Calculated properties

Measurements on unstrained CsCl (CsCl type, Pm-3m) find a band gap of 8.3 eV (mostly low-temperature values). Calculations on α-CsCl (space group Pm-3m) (-0.75% biaxial strain in the (111) plane) with PBE yield a calculated bandgap of 5.1 eV. With PBE+D4, we obtain for CdHg2 (space group I4/mmm) a calculated bandgap of 0.0 eV. With PBEsol, we obtain for ZrHf3O8 (space group C222) (+1% biaxial strain in the (010) plane) a calculated bandgap of 4.1 eV. Calculations on As5Co3NiSb3 (space group Pm) with PBE yield a calculated bandgap of 0.0 eV. With PBEsol, we obtain for GeIrPtSi (space group Pmn2_1) (+2% uniaxial strain along [010]) a calculated bandgap of 0.0 eV. With HSE06, we obtain for ordered Ge0.375Si0.625 (space group R3m) a calculated bandgap of 1.1 eV. Calculations on BiCl6LiRb2 (space group P4/mmm) with PBE yield a calculated bandgap of 1.2 eV. Calculations on Ga4NP3 (space group R3m) with BLYP yield a calculated bandgap of 0.0 eV. Calculations on HfZrO4 (space group Pc) with HSE06@PBE yield a calculated bandgap of 5.7 eV. Calculations on strontium selenate (SrSeO4) (space group F-43m) (on the lattice of BaSeO4) with HSE06@PBE yield a calculated bandgap of 4.7 eV. With SCAN, we obtain for AlIn5P6 (space group P3m1) a calculated bandgap of 1.1 eV. Measurements on CuGaTe2 (chalcopyrite, I-42d) find a band gap of 1.24 eV (direct). Calculations on copper gallium telluride (CuGaTe2) (space group R3m) with HSE06 yield a calculated bandgap of 0.0 eV.